{"formula": "CsKSiF2Br2Cl2", "sg": "F222, orthorhombic", "xc": "hybrid DFT (HSE06)", "avg. distance from K to its 12 NNs [Å]": 3.631}
{"formula": "HfPd4Au4", "sg": "I4/mmm, tetragonal", "xc": "PET-MAD-S 1.6 (machine-learned potential)", "c44 [GPa]": 59.29, "Poisson's ratio (Hill)": 0.348, "longitudinal acoustic velocity (polycrystalline average) [km s⁻¹]": 3.571, "shear sound speed (polycrystalline) [km s⁻¹]": 1.724, "Debye temperature (elastic) [K]": 226.3}
{"formula": "TaPd2", "sg": "Immm", "xc": "DFT (r2SCAN)", "density of states N(E) averaged over approximately E_F ± 0.4 eV [states/eV per atom]": 0.557}
{"formula": "Au4In4Sn3Sb", "sg": "P1", "case": "neutral Au vacancy (next to 5 In and 3 Sn), 36-atom cell", "xc": "DFT-PBEsol", "density of states N(E) averaged over approximately E_F ± 0.4 eV [states/eV per atom]": 0.404}
{"formula": "Ba2SrCaTe4", "sg": "P2/m, monoclinic", "case": "substitutional As impurity at the Te site (next to 3 Ba, 2 Ca and 1 Sr), dopant: As, 6.25%", "xc": "vdW-DF2", "total spin magnetic moment of the cell [μB]": 0.915, "maximum local spin moment [μB]": 0.566}
{"formula": "BeCdGeO4", "sg": "I-4, tetragonal", "case": "substitutional Pb impurity at the Ge site, 1 out of 5", "xc": "DFT (r2SCAN)", "substitution energy [eV]": 3.85}
{"formula": "RbMgIrCl6", "sg": "P312, trigonal", "xc": "hybrid DFT (HSE06)", "computed max. energy gap near E_F [eV]": 3.836, "computed ε(lowest unoccupied) − ε(highest occupied) [eV]": 3.836}
{"formula": "Fe10CoNi", "sg": "P-1, triclinic", "xc": "DFT-PBEsol", "remark": "doubtful: it relaxed to a cell whose proportions differ from the given one's by over 8%", "energy relative to the composition-weighted average of Fe5Co and Fe5Ni in their C2/m forms [meV per atom]": 1.301, "Poisson's ratio (Hill)": 0.291, "longitudinal acoustic velocity (polycrystalline average) [km s⁻¹]": 6.007, "shear sound speed (polycrystalline) [km s⁻¹]": 3.263, "Debye temperature (elastic) [K]": 486.6}
{"formula": "(110) SrSbS2I surface", "sg": "P21/m, monoclinic", "case": "12.6 Å thin film", "xc": "HISS", "electron affinity [eV]": 3.74}
{"formula": "TaIr", "sg": "Pmma, orthorhombic", "case": "substitutional Au impurity at the Ir site (site 1 of 2), 1 out of 12", "xc": "DFT (LDA)", "remark": "doubtful: it includes the strain energy of another functional's geometry", "substitution energy [eV]": 1.13}
{"formula": "HfWS2Te2", "sg": "Cm, monoclinic", "xc": "rev-vdW-DF2", "average volume per atom [Å³/atom]": 23.3}
{"formula": "MoSeTe", "sg": "Pnnm, orthorhombic", "case": "freestanding sheet, layer count 2", "xc": "OFR2", "electron affinity [eV]": 3.78}